DFT results

an O vacancy near the interface of amorphous Al2O3 on amorphous InGaZnO4, 3.9 Å into the amorphous InGaZnO4 from interface 2, at a site bonded to 3 Ga + 1 Zn by TASK (remark: one site in one model; a metastable level in HSE06; the glass itself may hold the carrier; an unsure charge correction; the same calculation in HSE06 missed its lab check) → transition level above valence band of amorphous InGaZnO4 (+1/0) 1.97 eV
near-interface oxygen vacancy in a-SiO2/a-InGaZnO4, distance from interface 1 into the amorphous InGaZnO4: 6.4 Å by HISS (remark: one site in one model; the glass itself may hold the carrier; a nearby site is lower; a lower state of another sort isn't counted; a lower structure may be missing; the same calculation in HSE06 missed its lab check) → transition level above valence band of amorphous InGaZnO4 (+2/0) 3.24 eV